Calculated properties

HSE06 on r²SCAN+rVV10 geometries predicts that an Y_Hf + V_O complex at the (110)-plane 180° domain wall in Pca2₁ orthorhombic Hf₀.₅Zr₀.₅O₂ (with the tetragonal pattern reversed and the polar layers in register, cations ordered in planes that alternate along c, charge +1, defect at (0, 0, 0) and (0.25, -0.25, -0.25) of the non-polar parent's cell, 3-fold O site, one defect per 74 Å² of wall) (remark: not checked against measurements; the defect changes its form as the wall passes; uncorrected for its images' field, which can attract the wall) has an absolute energy difference between the two domains of 0.114 eV.

ωB97M-V/SMD//B3LYP-D4 predicts that the intermediate of the aqueous Si(OH)₃-OSiH₃ + OH⁻ reaction (Si–O cleavage, SiO₂ cluster model) (4 further explicit waters, etchant at 1 mol/L, associative path; at this point: adduct) has a Wiberg index of the scissile Si–O bond to the leaving group of 0.51, an IAO atomic charge at the Si centre of 1.85 e and a leaving O atom charge (IAO) of -1.02 e.

hybrid DFT (HSE06) gives a Zn-for-Si substitution (Zn(Si)) in quartz (SiO₂) (space group P3₂21) (net spin 2 μB at charge +2 and 1 μB at charge +1) (remark: it has rearranged away from the named sites; the same atoms are lower as another defect; the spin is unsure; such values missed their lab check) an effective phonon energy at charge +2, +2/+1 configuration coordinate of 22 meV, a Franck–Condon relaxation energy in charge state +1 after a vertical transition from charge state +2 of 1.44 eV, a Huang–Rhys factor in charge state +1, starting from the geometry of charge state +2 of 51, an effective phonon energy at charge +1, +2/+1 configuration coordinate of 23 meV and an emission bandwidth at 0 K for electron capture by a center of charge +2 of 0.57 eV.

transition-state theory on HSE06-D3(BJ)//r²SCAN+rVV10 gives dicarbonyl(methylcyclopentadienyl)(nitrosyl)molybdenum adsorbed on β-Si3N4(0001) with 6.0 OH and 6.0 NH per nm² (1.50 nm² cell) (remark: not checked against measurements; the slab has a lower form) a kB T² d ln k_des/dT for molecular desorption at 250 °C of 0.71 eV, a log10 k_des (k_des in s⁻¹) for desorption of the intact molecule at 150 °C of 9.4, a log10 k_des (k_des in s⁻¹) for desorption of the intact molecule at 250 °C of 11.0, a log10 k_des (k_des in s⁻¹) for desorption of the intact molecule at 350 °C of 12.1 and a log10 k_des (k_des in s⁻¹) for desorption of the intact molecule at 450 °C of 12.8.

RPBE ΔSCF on r²SCAN+rVV10 geometries predicts that a Co atom (bonded to 7 C, and to 4 Mo of the surface) of intact adsorbed CoCp2 on bare Mo(110) (coverage 0.89 per nm²) (remark: its lab check passed, but had no case like this; partly dissociated, with a bond stretched by over 18%; its calibration, in a metal, may not carry over; less sure for a transition metal in a compound) has a Co 2p3/2 BE (vs. EF, one-point calibration to experiment) of 778.56 eV.

DFT (r2SCAN) gives an In atom (bonded to 5 O; 3.83 Å from the defect) at interstitial H (charge -1; as H on metal; nearest metals In at 1.8 Å, In at 2.0 Å, In at 2.5 Å, In at 3.3 Å and In at 3.7 Å) in In₂O₃ with an amorphous structure (remark: such values missed their lab check, which had only other elements; a learned potential made the glass; usually not the lowest form at this charge) a ¹¹⁵In quadrupolar coupling constant C_Q of 105 MHz and a quadrupole asymmetry parameter η of 0.85.

PBE0-D3(BJ) predicts that the gas-phase reaction SiH2(CH3)2 → SiHCH3 + CH4 (remark: the same calculation in ωB97M-V missed its lab check on main-group barriers) has a one-step enthalpy of activation, 298 K of 297.2 kJ mol⁻¹ and an activation entropy ΔS‡ at 298 K, 1 bar, one step of 17 J/(mol K).

RPBE//r²SCAN+rVV10 predicts that the reaction O(surface) + F2(g) → 2 F(surface) + 1/2 O2(g) on initially bare m-HfO₂(-111) after substitution of 6.9 O/nm² by 2 F per O removed (1.31 nm² cell) (remark: not checked against measurements) has a mean differential reaction energy over the range from zero to this coverage of -4.38 eV.

DFT (r2SCAN) gives Ru at the Σ5 (210)[001] symmetric tilt grain boundary in fcc Rh (substituting for Rh 3.6 Å from the boundary plane, one solute atom per 0.81 nm²) (remark: this method missed its lab check) a ΔE_seg (bulk Rh substitutional reference, negative = exothermic segregation) of 0.02 eV.

DFT-PBEsol predicts that F-doped, Ti-deficient anatase TiO₂ (4 F_O + 1 V_Ti in 16 f.u.) (lowest arrangement found, stress-free, space group C2, the ideal anatase cell's axes a ≤ b, single domain at 0 K and fixed strain) (remark: the same calculation in r2SCAN+rVV10 missed its lab check) has a b-axis large-signal dielectric constant κ for a ±1 MV/cm field swing of 61.2, a polarisation response to a 1 MV/cm field along b, in the less polarisable sense of 5.17 μC/cm2, a dielectric energy density at 1 MV/cm applied in the less easily polarised sense of the b axis of 2.53 J/cm³, a ΔPb from 0 to 1 MV/cm (E ∥ b, softer sense) of 5.49 μC/cm2 and an ESD at 1 MV/cm along b (softer bias polarity) of 2.73 J/cm³.

LAK ΔSCF on r²SCAN geometries predicts that an O atom (neighbours Zn at 1.98 Å (which has 4 O), Ga at 2.01 Å (5 O), In at 2.14 Å (5 O), In at 2.37 Å (4 O); 2.31 Å from the defect) at an O vacancy holding one H (charge -1; as H on metal; the missing O was bonded to 2 In and 2 Zn; nearest metals In at 1.3 Å, In at 1.7 Å, In at 2.8 Å, Zn at 3.8 Å and Ga at 3.8 Å) in amorphous mixed oxide of indium, gallium and zinc in the atomic proportions 3:1:2 (remark: not checked against measurements; a learned potential made the glass; metals trap two of the electrons, and in HSE06 such forms are almost never as stable as charge +1; without the cell's charged background, about 0.2 eV higher per unit of positive charge) has a XPS chemical shift ΔEb of the O 1s level relative to its mean in the defect-free film of -0.91 eV.

DFT (r2SCAN) gives substitutional Ta at the Ru site of the Σ5 (310)[001] symmetric tilt grain boundary in CsCl-type RuAl (one solute atom per 0.84 nm²) (remark: not checked against measurements) an energy of the solute at its most stable segregation site minus that on a substitutional site in bulk RuAl of -1.32 eV.

HSE06 on r²SCAN geometries gives an O atom (bonded to 3 Zn at 1.85 to 1.91 Å) in low-density a-InGaZnO₄ (ρ = 4.75 g/cm³) (defect-free, quenched sample 7) (remark: such values missed their lab check; a learned potential made the glass) a NQCC C_Q for ¹⁷O of 4.27 MHz.

DFT (r2SCAN) gives the migration of a substitutional Cr impurity atom into a neighboring V_Ru in Ru (space group P6₃/mmc) (2.64 Å jump with fractional vector 0.33, 0.67, 0.5) (remark: not checked against measurements) a migration barrier of 1.31 eV.

ωB97M-V/SMD//B3LYP-D4 with no outer waters gives the aqueous conversion of [Bi(NH3)2(OH)(H2O)3]²⁺ (roughly octahedral, singlet) to [Bi(NH3)2(OH)(H2O)]²⁺ (seesaw, singlet) (balanced by liquid water) (remark: not checked against measurements) a standard free energy change ΔG° at 25 °C of 1.6 kJ mol⁻¹.

transition-state theory on rev-vdW-DF2//r²SCAN+rVV10 predicts that the reaction [C3H9O3Si]* + HfCl4 → Cl* + [C3H9O3Si]HfCl3* at a full inhibitor layer of trimethoxy(phenyl)silane (bound by SiPh(OMe)3 → SiC9H13O3* + ½ H2; 1.3 per nm²) on W (110), bare (1.48 nm² cell, gas at 10 Pa) (remark: not checked against measurements; a lower path may exist; from a constrained structure, not a true saddle; the product can fall back, so it assumes a further step that takes 1 s; the top may be a constrained point on the way into the layer; with estimated vibrations) has a log10 of the net turnover frequency in s⁻¹ at 150 °C, neglecting competing reactions of 2.0, a log10 of the net turnover frequency in s⁻¹ at 250 °C, neglecting competing reactions of -0.2 and a log10 of the net turnover frequency in s⁻¹ at 350 °C, neglecting competing reactions of -2.4.

DFT (r2SCAN) predicts that monoclinic (P21/c) Hf0.5Zr0.5O2 with Ba on 3.12% of the cation sites and compensating vacancies on 1.56% of the O sites (clamped to the polar phase's (111) plane at +1% biaxial strain, in its own lowest orientation, one quasi-random Zr16Hf15BaO63 cell) (remark: not checked against measurements) has a shortest lattice parameter of the pseudocubic cell of 4.958 Å, an intermediate edge length of the pseudocubic cell of 5.132 Å and a longest cell edge in the pseudocubic setting of 5.320 Å.

transition-state theory on optB88-vdW//r²SCAN+rVV10 (no better than guessing on published processes) gives the initial uptake of methoxo(methyl)bis(methylcyclopentadienyl)hafnium after the inhibitor acetic acid (100 Pa; a full layer wherever it stays) on bare W(110) versus amorphous Si₃N₄ with 4.3 NH₂ and 4.3 NH per nm² (precursor at 10 Pa) (remark: r2SCAN+rVV10 missed its lab check on sticking probabilities; first steps on ideal surfaces, not a film's selectivity; one patch of a glass that a learned potential made; the slab has a lower form; this approach missed its lab check on selectivity; uptake on Si3N4 may be too low; uptake on W(110) is rough) a log10 of the ratio of the uptake rate on W(110) to that on Si₃N₄ at 150 °C of -31.3, a log10 of the ratio of the uptake rate on W(110) to that on Si₃N₄ at 250 °C of -25.2 and a log10 of the ratio of the uptake rate on W(110) to that on Si₃N₄ at 350 °C of -21.0.

HSE06//r²SCAN+rVV10 predicts that initially clean InP(110) with 0.7 adsorbed HCl molecules per nm² (1.47 nm² cell) (remark: r2SCAN+rVV10 missed its lab check on level shifts) has a change in vacuum level on surface modification, aligned to the potential in the slab interior of 0.31 eV.

HSE06 on r²SCAN geometries predicts that an In atom (bonded to 5 O at 2.05 to 2.47 Å) in amorphous In-Ga-Zn oxide (In:Ga:Zn = 4:1:1) (defect-free, quenched sample 3) (remark: such values missed their lab check, which had only other elements; a learned potential made the glass) has a ¹¹⁵In quadrupolar coupling constant C_Q of -266 MHz.

ωB97M-V//ωB97X-D3(BJ) gives the pre-reaction complex for the gas-phase abstraction reaction MoO₂Cl₂ + SiCl₃ → MoO₂Cl + SiCl₄ (doublet) (remark: not checked against measurements) an enthalpy change from the free reactants at 298 K of -10.4 kJ mol⁻¹.

rev-vdW-DF2//r²SCAN+rVV10 gives SiCl₂ adsorbed on the clean, buckled-dimer Si(100)-p(2×2) surface (coverage 0.85 per nm², intact) (remark: the same calculation in r2SCAN+rVV10 missed its lab check; at best metastable, as a reacted form is lower in r2SCAN+rVV10) an energy of adsorption, negative when adsorption is favorable of -2.23 eV.

HSE06 ΔSCF on r²SCAN geometries gives an interstitial N atom neighboring a Si-on-C antisite (Nᵢ–Si(C)) in 4H-SiC (4H polytype, charge +1, on the C site with 4 Si at 1.88 to 1.90 Å, atom: Si with 1 N at 1.68 Å, 1 C at 2.08 Å and 3 Si at 2.11 to 2.29 Å, part of the defect) (remark: such values missed their lab check; the frozen core may make Si's shifts 10 to 20% too large) a Si 2p core-level binding energy shift relative to the average over Si sites in the perfect crystal of -0.46 eV.

r²SCAN-D4/SMD//B3LYP-D4 with no outer waters predicts that the formation of [SbF₃(OH)]⁻ and H₂O from [SbF₂(OH)₂]⁻ and HF in aqueous media (remark: not checked against measurements, and ωB97M-V/SMD's mean absolute error on binding constants is 8.1 log units) has a decimal logarithm of the equilibrium constant K at 25 °C of 7.6.